formula  symmetry  functional  computed band gap [eV]
C4H10N4O2  P-1  r2SCAN0  7.3